Calculated properties

| Compound | Case | Theory | Remark | Result |
|---|---|---|---|---|
| SiO₂ with an amorphous structure | one Ne atom, lowest-energy solute site in one amorphous cell, centred 2.82 Å from the nearest atom of the solute-free host, minimum solute–host separation r(Ne–O) = 2.84 Å | r2SCAN on r2SCAN+rVV10 geometries | not checked against measurements; a learned potential made the glass | E(host + dissolved gas) − E(host) − E(free gas) -0.04 eV |
| anatase TiO₂ supercell of 8 formula units with 2 Ti replaced by Er and 1 O vacancy | most stable of the configurations tested, unstressed, P1 space group, axes in the ideal anatase setting with a ≤ b | LDA | not checked against measurements; the anatase cell is probably only metastable; the anatase cell is partly reconstructed | length of lattice vector a 3.554 angstrom; cell parameter along the b axis 3.712 angstrom; lattice parameter c 10.458 angstrom; volume per formula unit 34.36 Å³; largest absolute difference between a cell angle and 90° 3.9 degrees |
| amorphous Ga-Zn oxide (Ga:Zn = 1:5) | O atom (bonded to 1 Ga and 2 Zn; 3.94 Å from the defect) at interstitial H (charge -1; as H on metal; nearest metals Ga at 1.6 Å, Zn at 2.0 Å, Zn at 2.8 Å, Zn at 2.9 Å and Zn at 3.1 Å) | HSE06 on r2SCAN geometries | such values missed their lab check; a learned potential made the glass; usually not the lowest form at this charge; includes a lasting rearrangement of the glass; the sign means little, as η is near 1 | electric quadrupole coupling constant C_Q of the O-17 nucleus -4.61 MHz |
| Ag atom inserted into amorphous Ta₇₅Si₂₅ | geometry-optimized from the largest cavities, site average | r²SCAN | a learned potential made the glass | net atomic charge of Ag at its resting site from Bader analysis -0.99 e; V_Bader(Ag) at the energy minimum 18.0 Å³; magnetic moment on Ag at its relaxed site 0.0 μ_B; first-neighbour distance of the Ag atom at its local energy minimum 2.47 angstrom |